First-principles data

Crystal	Symmetry	Case	Method	Remark	Result	expt.
Ga3B2P5	R3m	-	DFT-LDA	-	volume 16.3 Å³/atom	-
ordered Si0.25Ge0.75	P-4m2	-	revPBE	-	volume 23.2 Å³/atom	-
cinnabar mercury(II) telluride	-	uniaxially strained by -0.75% along [1-100]	GGA-PBEsol	-	mean transverse strain 0.246 %	-
Mg2HgZnS4	Cm	-	PBE+D3	-	hole mass (harmonic mean over directions) 0.654 m_e	-
RhSi	P21/c	-1.2% uniaxial strain along [001]	optB86b-vdW	doubtful: the average over energy may be far from the value at the Fermi level itself, and can even change the other way	density of states within about 0.2 eV of the Fermi level 0.089 states/eV per atom	-
TaRuRhCo	Pmmm	-	PET-OMat-S (machine-learned potential)	without LO-TO splitting	top optical phonon 221 cm-1	-
Mg4Ni6SbO12	P1	-	PBE+U	-	net moment 0.04 μB/atom	-
Sr2HfSnO6	P4/mmm	under 1.5 GPa	HSE06@PBE	-	calculated band gap 4.14 eV	-
CdZn5S5Se	P3m1	under biaxial strain of +1% in the (11-20) plane	GGA-PBE	-	energy relative to the unstrained cell 1.415 meV/atom; mean in-plane stress, positive in tension 1.152 GPa	-
Cu2P2Se7	C2/m	-	MACE-MPA-0 (machine-learned potential)	-	volume 25.0 Å³/atom	-
Li2ClF	P4/mmm	uniaxially strained by -1.5% along [100]	GGA-PBE	-	calculated smallest direct gap 6.542 eV	-
ordered Ge0.25Si0.75O2	Immm	-	GGA-PBE	-	energy of formation -2.32 eV/atom	-
Ge2PBr	-	sheet	DFT-LDA	-	calculated band gap 1.17 eV	-
LaIr3Ge2	P6/mmm	-1.5% uniaxial strain along [1-100]	r2SCAN meta-GGA	-	volume 17.6 Å³/atom	-
sigma-Ta2Al	P42/mnm	at 5 GPa	r2SCAN meta-GGA	-	change in volume -2.538 %	-
Mg2HgZnO4	I4mm	-	MACE-MPA-0 (machine-learned potential)	-	bulk modulus 122 GPa	-
Al2O3	R-3	+2% uniaxial strain along [0001], other dimensions held	HSE06 hybrid DFT	-	calculated band gap 7.55 eV	unstrained Al2O3 (corundum, R-3c): band gap = 9.1 eV (300 K, normal-incidence specular reflectance)
PbHgTe2	R-3m	-	PW91	-	density of states within about 0.2 eV of the Fermi level 0.351 states/eV per atom; mean Fermi velocity 6.309 10⁵ m/s	-
LiCa4GaAs4	Cm	+0.8% uniaxial strain along [001]	GGA-PBE	without LO-TO splitting	top optical phonon 459 cm-1	-
NbCrN2	P3m1	-	MS2	-	net moment 0.38 μB/atom	-
ZrGe3O8	Pm	-	GGA-PBE	-	mean distance from the Ge site to its 5 nearest neighbours 1.870 Å	-
HfNb4N5	Immm	-	revPBE	doubtful: it includes the strain energy of another functional's geometry	energy of formation -0.99 eV/atom	-
ordered Hf0.5Zr0.5O2	Pc	uniaxially strained by +1.6% along [010]	GGA-PBE	-	calculated smallest direct gap 4.228 eV	-
tetragonal strontium zirconium trioxide	I4/mcm	uniaxially strained by -1.6% along [001]	GGA-PBE	-	mean electron mass 0.67 m_e	-